Computed values

- gaseous ZnO, name: zinc monoxide: B2GP-PLYP-D3(BJ)//ωB97X-D3(BJ) (remark: the neutral has a lower form) adiabatic electron affinity 2.26 eV
- gaseous ZrCpMe2, name: (cyclopentadienyl)dimethylzirconium: ωB97M-V//ωB97X-D3(BJ) (remark: not checked against measurements; a ground state's spin is unsure) adiabatic electron affinity 0.30 eV, anion vertical detachment energy 0.37 eV
- gaseous SnMe3(OCH2CF3), name: trimethyl(2,2,2-trifluoroethoxo)tin: B2GP-PLYP-D3(BJ)//ωB97X-D3(BJ) (remark: not checked against measurements; the ion is at best metastable; a dipole-bound anion wouldn't show in this basis) adiabatic electron affinity -0.03 eV
- gaseous Ni(CO)3(CNMe), name: tricarbonyl(methyl isocyanide)nickel: B2GP-PLYP-D3(BJ)//ωB97X-D3(BJ) (remark: not checked against measurements; the double hybrid and the other functionals disagree; spin-contaminated; the ion is at best metastable; a dipole-bound anion wouldn't show in this basis) adiabatic electron affinity -1.05 eV
- gaseous TaCl4(NHMe2), name: tetrachloro(dimethylamine)tantalum: ωB97M-V//ωB97X-D3(BJ) (remark: not checked against measurements) adiabatic electron affinity 1.58 eV
- gaseous IrH(CO), name: carbonylhydridoiridium: CCSD(T)//ωB97X-D3(BJ) (remark: not checked against measurements; includes a large, rough spin-orbit shift) adiabatic electron affinity 2.01 eV
- gaseous NHtBu, name: tert-butylaminyl radical: CCSD(T)//ωB97X-D3(BJ) adiabatic electron affinity 0.81 eV
- gaseous BN, name: boron mononitride: PBE0-D3(BJ)//ωB97X-D3(BJ) (remark: this method's mean absolute error is over its lab check's limit) adiabatic electron affinity 2.91 eV